First-principles data

Crystal; Space group; Case; Method; Remark; Result
amorphous HfO₂ film surface with an areal OH density of 6.7/nm²; -; "reaction O-H* + Hf(OtBu)4 → O-Hf(OtBu)3* + tBuOH (Hf(OtBu)4 = tetrakis(tert-butoxo)hafnium) at a full inhibitor layer of bis(dimethylamino)dimethylsilane (bound by SiMe2(NMe2)2 + H* → SiC4H12N* + C2H7N; 1.7 per nm²), simulation cell cross-section 1.19 nm²"; HSE06-D3(BJ)//r²SCAN+rVV10; "not checked against measurements; a surface atom is drawn up, over an unknown barrier; one patch of a glass that a learned potential made"; "final-state energy with products adsorbed, relative to reactants at infinite separation 0.16 eV; overall energy change of reaction from isolated reactants to isolated products 0.49 eV"
amorphous InGaZnO4 (cooled at 3 K/ps); -; "Zn atom (bonded to 4 O; to 5 O without the defect; 2.49 Å from the defect) at an O vacancy holding two H (charge +2; as one H on metal and a hydroxyl; the missing O was bonded to 1 In, 1 Ga and 2 Zn; nearest metals Ga at 1.9 Å, Zn at 2.1 Å, Zn at 2.5 Å, In at 2.6 Å and Ga at 3.5 Å)"; HSE06 on r²SCAN geometries; "such values missed their lab check; a learned potential made the glass; includes a lasting rearrangement of the glass"; C_Q (e²qQ/h) of ⁶⁷Zn 26.4 MHz
cubic Y₂O₃; -; nitrogen dopant on an oxygen site, charge 0, spin 1/2, about C1 symmetry, nucleus: Y with 5 O at 2.24 to 2.35 Å and 1 N at 2.32 Å, 2.32 Å from the atom with the most spin; HSE06; the isotropic part lacks core polarization; "⁸⁹Y principal hyperfine coupling constant (smallest in magnitude) 5.78 MHz; ⁸⁹Y principal hyperfine coupling constant (intermediate in magnitude) 6.92 MHz; largest-magnitude principal value of the ⁸⁹Y hyperfine tensor 7.03 MHz"
an antiparallel bilayer of GaS in AbbA BaaB stacking; -; sites lettered from the bottom, anions in capitals; optB86b-vdW; not checked against measurements; "in-plane rigid-layer mode frequency 15.6 cm-1; out-of-plane rigid-layer mode frequency 31.4 cm-1"
a 5-layer stack of WSe2 in AbA BcB AbA BcB AbA stacking; -; sites lettered from the bottom, anions in capitals; rev-vdW-DF2; not checked against measurements; "interlayer distance between the facing atomic planes of layers 1 and 2 from the bottom 3.184 angstrom; interlayer distance between the facing atomic planes of layers 2 and 3 from the bottom 3.186 angstrom; interlayer distance between the facing atomic planes of layers 3 and 4 from the bottom 3.186 angstrom; interlayer distance between the facing atomic planes of layers 4 and 5 from the bottom 3.184 angstrom"
SiO₂(101) (α-cristobalite, single SiOH: 4.9 nm⁻²); -; "N atom (in C6H19N3Sb; bonded to 2 C and Sb) of reacted Sb(NMe2)3 (turned into C6H19N3Sb (with H from the slab, on O)), adsorption density 0.61 nm⁻²"; PBEsol ΔSCF on r²SCAN+rVV10 geometries; "its lab check passed, but had no case like this; other products may be lower; less sure, as electrons probably drifted into a level that the hole pulls down"; binding energy Eb of the nitrogen 1s level with respect to the vacuum level of the surface without adsorbates (calibrated to one measured line) 403.48 eV
3C-SiC; F4̄3m; iridium dopant on a carbon site; r²SCAN with HSE06 band edges; -; "most positive thermodynamically stable charge state 1 e; lowest thermodynamically stable charge state 0.00 e"
SiF/Rh(211); -; -; rev-vdW-DF2; -; "sum of net atomic Bader charges over the adsorbate 0.59 e; adsorption-induced work function change at a coverage of one adsorbate per 1.07 nm² 0.25 eV; highest harmonic vibrational frequency of the adsorbate 832 cm-1"
non-crystalline In–Ga–Zn oxide with [In]:[Ga]:[Zn] = 5:1:6; -; O atom (bonded to 2 In and 2 Zn at 1.95 to 2.24 Å), non-defective cell, melt-quench realization 3; r²SCAN with semicore states; "such values missed their lab check; a learned potential made the glass"; C_Q(¹⁷O) -1.07 MHz
amorphous Al₂O₃ film surface with an areal OH density of 7.2/nm²; -; "reaction [C5H7O2]* + Ru(EtCp)2 → EtCp* + [C5H7O2]Ru(EtCp)* (Ru(EtCp)2 = bis(ethylcyclopentadienyl)ruthenium) at a full inhibitor layer of acetylacetone (enol) (bound by Hacac + OH* → C5H7O2* + H2O; 3.6 per nm²), 1.11 nm² surface unit cell, gas-phase pressure of 10 Pa"; transition-state theory on HSE06-D3(BJ)//r²SCAN+rVV10; "not checked against measurements; a surface atom is drawn up, over an unknown barrier; crowded by its periodic images; from a constrained structure, not a true saddle; one patch of a glass that a learned potential made; the slab has a lower form; with estimated vibrations"; "Arrhenius Ea of the reaction from the adsorbed state at 250 °C 4.39 eV; base-10 logarithm of the unimolecular rate constant from the adsorbed state in s⁻¹ at 250 °C -30.4"
H⁻ + ZnF⁺ ion-pair channel of gas-phase ZnHF under electron impact; -; -; PBE0-D3(BJ)//ωB97X-D3(BJ); not checked against measurements; thermochemical threshold Eth(0 K) 12.23 eV
bare (100)-oriented copper surface; -; ordered monolayer of the amine C18H39N (R-NH2 → RNH2*, R = octadecyl), 1-molecule cell, 3.94 molecules/nm²; optB88-vdW on rev-vdW-DF2 geometries; not checked against measurements; energy change per molecule on reaction of the gas with the uncoated surface (negative if energy is released) -2.83 eV
the gas-phase reaction SiH2(AsH3) → SiH2 + AsH3; -; -; a collision-limit estimate on PBE0-D3(BJ); "not checked against measurements; a species has a lower, rearranged form"; "common logarithm of an upper bound on the high-pressure-limit rate constant in s⁻¹ at 200 °C 5.8; common logarithm of an upper bound on the high-pressure-limit rate constant in s⁻¹ at 300 °C 7.6; common logarithm of an upper bound on the high-pressure-limit rate constant in s⁻¹ at 400 °C 8.9"
bare TiN(100); -; "reaction Ru(tmm)(CO)3 → Ru(tmm)(CO)2* + CO* (Ru(tmm)(CO)3 = tricarbonyl(trimethylenemethane)ruthenium) at a full inhibitor layer of ethanethiol (bound by EtSH → C2H5S* + ½ H2; 5.0 per nm²), less one molecule per cell,, 1.78 nm² cell"; r²SCAN+rVV10; not checked against measurements; final-state energy with products adsorbed, relative to reactants at infinite separation -0.26 eV
Nb₃Cl₇; Cmce; -; r²SCAN+rVV10//rev-vdW-DF2; not checked against measurements; harmonic-phonon reaction enthalpy for formation from solid Nb and Cl₂ gas (298 K, 1 bar) -1.588 eV/atom
gas-phase diatomic CrCl dissociating to Cr + Cl; -; -; r²SCAN-D4//ωB97X-D3(BJ); not checked against measurements; BDE at 0 K 3.84 eV
C54-TiSi₂; -; gold–vacancy pair moving on the titanium sublattice, path: the lowest for long-range travel along one line; RPBE; not checked against measurements; migration barrier 4.08 eV
CH₂OH* → CHOH* + H* on Ru(101̄5); -; -; optB88-vdW//rev-vdW-DF2; not checked against measurements; ΔE_rxn (species adsorbed separately) -0.10 eV
hydrolysis by H2O(l) of the P–O linkage in phosphosilicate glass modeled as the PO(OH)₂-OSi(OH)₃ cluster; -; extra explicit H2O: 3, medium: pure water, mechanism: direct with no adduct, not the lowest path found; ωB97M-V/SMD//B3LYP-D4; this method missed its lab check; activation free energy at 25 °C (largest rise from the reactants or any earlier minimum) 149.3 kJ mol⁻¹
the gas-phase dissociative ionization e⁻ + VBr2 → VBr + Br⁺ + 2 e⁻; -; -; CCSD(T)//ωB97X-D3(BJ); not checked against measurements; thermochemical threshold Eth(0 K) 15.95 eV
MoHF₄* → MoF₄* + H* on Mo(110); -; -; RPBE//rev-vdW-DF2; -; forward activation barrier from the adsorbed reactant 0.03 eV
neutral Si–Ge bond hydrolysis in SiH₂F–GeH₃ (SiGe cluster model) in water; -; 3 additional explicit water molecules, pure water, associative mechanism; r²SCAN-D4/SMD//B3LYP-D4; "this method missed its lab check; in ωB97M-V/SMD it lies below a neighboring minimum, so is no barrier from that side"; G_rel of the 1st TS (Si–O formation with 2-fold H transfer, 25 °C, separated reactants as reference) 54.0 kJ mol⁻¹
GaN(0001) (0.75 ML OH and 0.25 ML H₂O filling the Ga top sites) + 7.6 HF adsorbed per nm²; -; removal of one surface atom as NH3(g), 1.05 nm^2 surface supercell; rev-vdW-DF2//r²SCAN+rVV10; "not checked against measurements; a rebuilt layer, which a real surface needn't reach; an upper bound; the polar slab has an unscreened field; the starting surface has a lower form"; minimum removal energy over the sites sampled, any ligands coming from the surface 0.46 eV
amorphous organosilicate dielectric (SiCOH) with a CH₂ bridge fraction of 0.25 (model composition Si₃₂C₁₆O₄₈H₃₂); -; reaction Si-C + NH3 → Si-NH2 + H-C of one molecule with one Si-C bond, product state for one representative 1.87 Å Si–C bond, attacked Si initially coordinated by 2 O and 2 C, leaving C by 2 H and 2 Si at 108°, 108° and 120° to that bond; r²SCAN+rVV10; the glass is a bond-switching model; "distance between the attacked Si and the leaving C 3.13 angstrom; distance between the attacked Si and the N of the molecule 1.72 angstrom; interatomic distance between the reacting molecule's N and the migrating H 2.08 angstrom; distance between the leaving-group carbon and the transferring hydrogen 1.09 angstrom"